Task: estimate the DFT-PBEsol result for an indium adatom on molybdenum (110) (remark: the same calculation in r2SCAN+rVV10 missed its lab check on barriers).
Answer: Ea for hopping along the fast-diffusion direction 0.263 eV

Q: What does DFT-PBEsol give for the band of the wag of H bonded to two Si (one mode per cell) at the reacting site after the step Si2H5* → SiH* + SiH4(g) (at two bonded surface atoms (Si-Si2H5 and Si-H)) on otherwise H-covered Si(110) (1.3 nm² cell) (remark: not checked against measurements; the product may have lower forms; rough, from few k-points)?
A: The sum of the two in-plane components of the infrared intensity per cell is 710 km/mol.

Task: estimate the DFT-HSE06 result for the vacancy–H complex (V_Si–Hᵢ) in zinc-blende GeSi (F4̄3m) (an ordered alloy, charge -2, spin 1/2, about Cs symmetry, nucleus: Si with 4 Ge at 2.41 to 2.47 Å, 2.47 Å from the atom with the most spin, mean of 2 alike).
Answer: N↑ − N↓ in the atom's Voronoi cell 0.069 electrons, local s-channel spin population (PAW-sphere projection) 0.006 electrons, p-orbital spin population in the atom's PAW sphere 0.021 electrons and d-orbital spin population in the atom's PAW sphere 0.002 electrons

Task: estimate the HSE06 ΔSCF on r2SCAN+rVV10 geometries result for a C atom (bonded to 2 H, C and Ga; one of 2 alike) of intact adsorbed GaEt3 on clean amorphous InGaZnO₄ surface (coverage 0.86 × 10¹⁴ cm⁻²) (remark: its lab check passed, but had no case like this; one small patch, and a learned potential made the glass; partly dissociated, with a bond stretched by over 18%; at best metastable, as a reacted form is lower).
Answer: C 1s BE (vs. E_vac of the adsorbate-free surface, one-point calibration to experiment) 289.64 eV

Q: What does HSE06 ΔSCF on r2SCAN geometries give for the nearest metal to an H on metal at an O vacancy holding one H (charge -1; with two electrons trapped on metals) in amorphous oxide with a metal composition of In:Ga:Zn = 3:1:2 (remark: not checked against measurements; a learned potential made the glass; without the cell's charged background, about 0.2 eV higher per unit of positive charge; some sites may ionize in a larger cell; most sites are probably less stable than at charge +1)?
A: The mean Zn 2p core-level binding-energy shift over 4 Zn sites (relative to the Zn mean in the defect-free film) is 0.26 eV, the lowest Zn 2p binding energy shift among 4 Zn sites with respect to the Zn average in the defect-free film is 0.12 eV and the highest Zn 2p core-level shift among 4 Zn sites, relative to the mean Zn 2p binding energy of the defect-free film is 0.49 eV.

Task: estimate the DFT-r2SCAN result for Al on the Nb site in B-niobium pentoxide (C2/c).
Answer: Bader charge on Al for defect charge state q = 0 2.61 e, Bader charge on Al for defect charge state q = -1 2.61 e and Bader charge on Al for defect charge state q = -2 2.61 e

Task: estimate the rev-vdW-DF2 result for loss of one F atom from adsorbed CH₃F to the surface, forming CH₃* and F*, on Si-terminated WSi₂(112) in the tetragonal phase (remark: this method missed its lab check).
Answer: activation energy from the adsorbed reactant 0.46 eV and transition-state level on the energy profile, with the gas-phase reactant as zero 0.24 eV

Task: estimate the r2SCAN + dilute-defect thermodynamics result for an Al vacancy in platinum dialuminide (Fm3̄m) (remark: this method missed its lab check on diffusion in compounds).
Answer: effective formation energy at 300 °C in the stoichiometric crystal 2.07 eV, effective formation energy at 300 °C with 0.2 at.% excess Al 2.56 eV and effective formation energy at 300 °C with 0.2 at.% excess Pt 1.82 eV

Q: What does RPBE//r2SCAN+rVV10 give for the clean Ir(111) surface after uptake of 11.8 Cl atoms/nm² (surface area of 0.76 nm² per cell) (remark: a rebuilt layer, which a real surface needn't reach; r2SCAN+rVV10 missed its lab check on level shifts)?
A: The Φ is 6.35 eV and the Φ(modified) − Φ(unmodified) is 0.99 eV.

Q: What does r2SCAN+rVV10 give for a t-HfO₂ (101) slab in vacuum (P42/nmc, 6 cation layers) (indexed on a 3.6 × 3.6 × 5.2 Å cell, bare, doped with 1 Nb for Hf and 1 N for O per 45 Å² cell, dopants in the outermost cation layer) (remark: not checked against measurements; the doped film is only metastable)?
A: The average effective coordination number of Nb is 4.2, the average bond length d_avg at the Nb site is 1.940 Å, the average Bader charge on the niobium atoms is 2.69 e, the mean number of cations bound to N is 4, the average bond length d_avg at the N site is 2.150 Å and the average Bader charge on the nitrogen atoms is -1.60 e.

Task: estimate the r2SCAN+rVV10 result for the band of the Ge-O stretch of OH bonded to Ge (2 modes per cell) at the reacting site after the step O-H* + SiMe3(NMe2) → O-SiMe3* + HNMe2 on Ge(100)-(2×1) surface made up of H–Ge–Ge–OH dimers with all OH groups on one side of the row (in-plane cell area of 1.3 nm²) (remark: the product may have lower forms).
Answer: ω_harm (intensity-weighted mean) 656 cm⁻¹ and harmonic wavenumber with deuterium substituted for hydrogen 646 cm⁻¹

Task: estimate the RPBE//rev-vdW-DF2 result for CH3CHCHC adsorbed on Si-terminated TiSi(210) (axes b < c < a) (remark: the same calculation in rev-vdW-DF2 missed its lab check).
Answer: formation energy (reference species: CH₄(g), H₂(g)) 4.74 eV

Task: estimate the HSE06 on r2SCAN+rVV10 geometries result for HfO₂ in the polar orthorhombic Pca2_1 structure with Al replacing 6.25% and Ce replacing 3.12% of the cations, charge-balanced by vacancies on 1.56% of the O sites (no applied stress, one quasirandom Hf₂₉Al₂CeO₆₃ supercell, single-domain homogeneous reversal, Pbcm-mediated, O crossing from one side of the cation planes to the other) (remark: not checked against measurements; includes an atom's hop to another site).
Answer: activation barrier for ferroelectric switching 193.6 meV per formula unit

Q: What does transition-state theory on r2SCAN+rVV10 give for the reaction RuO4 → RuO3* + O* at a full inhibitor layer of C6H6 (bound by C6H6 → C6H6*; 2.5 per nm²) on bare Ru(0001) surface (lateral cell area 1.57 nm², under 10 Pa of gas) (remark: not checked against measurements; an upper limit; the inhibitors move aside, over an unknown barrier; with estimated vibrations)?
A: The log10 of the reaction probability per impingement at T = 250 °C is 0.0.

Task: estimate the HSE06 on r2SCAN geometries result for aluminum nitride (P6₃mc) (wurtzite, (112̄0)[0001] shear, all other stress components relaxed) (remark: the same calculation in r2SCAN missed its lab check; in r2SCAN an instability sets in before the peak).
Answer: ideal shear strength (estimated at the r2SCAN peak strain) 28.0 GPa

Q: What does DFT-r2SCAN give for an O atom (bonded to 1 In, 1 Ga and 1 Zn; 2.94 Å from the defect) at interstitial H (charge -1; as H on metal; nearest metals Zn at 1.7 Å, In at 1.9 Å, Zn at 2.7 Å, Ga at 2.9 Å and Zn at 3.4 Å) in amorphous oxide with a metal composition of In:Ga:Zn = 1:1:2 (remark: such values missed their lab check; a learned potential made the glass; usually not the lowest form at this charge; includes a lasting rearrangement of the glass; the sign means little, as η is near 1)?
A: The NQCC C_Q for ¹⁷O is -3.41 MHz and the asymmetry parameter of the nuclear quadrupole interaction is 0.95.

Task: estimate the r2SCAN+rVV10 result for a substrate-free HfO₂ film with a thickness of 4 cation layers, cut parallel to the (010) plane of the polar Pca21 crystal (polar direction c, at the film's own equilibrium in-plane lattice, areas of the bulk-truncated cell, no surface passivation) (remark: not checked against measurements; the k-mesh can miss a band edge).
Answer: ionization energy averaged over both surfaces 7.52 eV, E_vac − E_CBM averaged over both faces 3.26 eV and calculated Eg (counting any surface states) 4.26 eV

Q: What does HSE06//r2SCAN+rVV10 give for the removal of one surface atom as ZrF4(g) on restructured fluorinated (1̄11)-oriented monoclinic ZrO₂ surface with F, after exchanging 3.0 × 10¹⁴ O atoms/cm² for 2 F apiece (surface area of 1.33 nm² per cell) (remark: not checked against measurements; a rebuilt layer, which a real surface needn't reach; an upper bound)?
A: The lowest removal energy found among the sites, with any ligands supplied by the surface is 1.43 eV.

Q: What does transition-state theory on r2SCAN+rVV10 give for a single Ag adatom at a B step (with a triangular microfacet) of Ag(111) (remark: this method missed its lab check on barriers; the prefactor is assumed, and may be tenfold off; only a scale, as the barrier is under 3 kT)?
A: The interlayer mass-transport rate per path, exchange mechanism, downward, at 400 °C is 6.9e+10 s⁻¹.

Task: estimate the HSE06 on r2SCAN geometries result for an O atom (bonded to 2 Ga and 2 Zn; 3.52 Å from the defect) at interstitial H (charge -1; as a hydroxyl; nearest metals Zn at 2.5 Å, Zn at 2.6 Å, Zn at 2.7 Å, Ga at 2.8 Å and Ga at 2.8 Å) in amorphous oxide with a metal composition of In:Ga:Zn = 1:3:6 (remark: such values missed their lab check; a learned potential made the glass; metals trap two of the electrons, and in HSE06 such forms are almost never as stable as charge +1).
Answer: NQCC C_Q for ¹⁷O 2.95 MHz

Q: What does harmonic free energies on r2SCAN+rVV10//rev-vdW-DF2 give for an adlayer of NH₃ on Al-terminated γ-TiAl(110) (in-plane cell area 1.37 nm²) (remark: not checked against measurements; rough, and ignores reactions)?
A: The θeq at 200 °C and 10 Pa NH₃ is 0.0 per nm², the θeq at 300 °C and 10 Pa NH₃ is 0.0 per nm² and the θeq at 400 °C and 10 Pa NH₃ is 0.0 per nm².

Task: estimate the RPBE//r2SCAN+rVV10 result for the reaction LaBr* + 2 F* → La vacancy + LaF2Br(g) at a top La atom (originally bonded to 9 F) on LaF3(0001) (1.33 nm² cell) (remark: not checked against measurements).
Answer: energy to desorb the etch product 2.98 eV

Task: estimate the RPBE//rev-vdW-DF2 result for Ti(NH₃)I₃(ads) → TiI₃(ads) + NH₃(ads) on mixed-terminated (N/Ti) TiN(100) (remark: the saddle has no imaginary mode on a rigid slab).
Answer: activation energy from the adsorbed reactant 0.38 eV

Q: What does r2SCAN+rVV10 give for the reaction SiH2(NEt2)2 → SiH(NEt2)2* + H* (SiH2(NEt2)2 = bis(diethylamino)silane) at a full inhibitor layer of (dimethylamino)trimethylsilane (bound by SiMe3(NMe2) → SiC5H14N* + ½ H2; 2.0 per nm²), less one molecule per cell, on bare W(110) (1.48 nm² cell)?
A: The Bader charge on the reacting W atom in the transition state is 0.15 e, the Bader charge on the reacting Si atom in the transition state is 1.89 e and the Bader charge on the reacting H atom in the transition state is -0.40 e.

Q: What does B2GP-PLYP-D3(BJ)//ωB97X-D3(BJ) give for the FeI(CO)₂⁺ + I + 2e⁻ channel in electron ionization of gaseous FeI₂(CO)₂ (remark: not checked against measurements; a ground state's spin is unsure)?
A: The thermodynamic threshold energy at 0 K is 9.82 eV.

Q: What does PBEsol on r2SCAN geometries give for Li diffusion by exchange with a vacancy in tantalum disilicide (P6₂22) (substitutional on the Si site, paired with V_Si) (remark: not checked against measurements; a lower, disordered structure isn't counted)?
A: The impurity–vacancy binding energy (positive if attractive) is -0.12 eV.

Task: estimate the r2SCAN on r2SCAN+rVV10 geometries result for a C atom (bonded to 2 F and 2 C; one of 4 alike) of intact adsorbed octafluorocyclobutane on bare (0001) surface of α-Al₂O₃ (coverage 0.73 × 10¹⁴ cm⁻²) (remark: less sure, as electrons probably drifted into a level that the hole pulls down).
Answer: QTAIM charge of C in the presence of the core hole, including the hole's charge 0.42 e and gain in QTAIM electron population of the adsorbate due to the core hole (exaggerates the charge transfer) 0.09

Q: What does rev-vdW-DF2//r2SCAN+rVV10 give for the reaction O-SiCl3* + NH3 → O-SiCl2(NH2)* + HCl (co-reactant's ligand exchange; following O-H* + SiCl4 → O-SiCl3* + HCl; the grafted Si is bonded to one O of the surface) on α-cristobalite SiO2(101) with 4.9 single silanols per nm² (1.63 nm² cell) (remark: not checked against measurements)?
A: The energy change on going from the separated reactants to the separated products is 0.03 eV, the overall reaction energy at the best site found, separated reactants to separated products is -0.06 eV, the E_rxn with the gaseous product still adsorbed, relative to the separated reactants is -0.46 eV and the energy of desorption of the gaseous product is 0.50 eV.

Q: What does r2SCAN+rVV10//rev-vdW-DF2 give for I* + NH₃* → HI* + NH₂* on Al-terminated Al₃Ta(110) (remark: the same calculation in rev-vdW-DF2 missed its lab check; a lower minimum lies just before the saddle)?
A: The ETS − EIS, with the reactants adsorbed separately as the initial state is 1.53 eV.

Q: What does DFT-r2SCAN give for N interstitial in a monoclinic ZrO₂(010) stack sandwiched between TiN(001) electrodes, with 5.5 more O atoms per nm² (distance to the outermost electrode plane 0.7 Å, interface 1, sheet density 9.2×10¹³ cm⁻²) (remark: one site in one model)?
A: The Bader electron transfer from the defect to the electrode is -0.93, the length of the N atom's shortest bond, to N is 1.37 Å and the Bader partial charge of N is -0.97 e.

Q: What does RPBE//rev-vdW-DF2 give for the reaction Ir(C2H4)(Cp)* → Ir(C2H4)* + (Cp)* on Si-terminated IrSi(011) (axes b < a < c) (remark: this method puts whole depositions too far uphill)?
A: The ΔE_rxn (species adsorbed separately) is -0.16 eV.

Task: estimate the HISS result for interstitial H in amorphous In-Zn oxide (In:Zn = 1:2) (156-atom sample no. 7, Fermi level at the conduction band minimum, against ½H2) (remark: a learned potential made the glass; not checked against measurements; corrected for the glass's own relaxation).
Answer: formation energy of the most favorable site in the +1 charge state -0.95 eV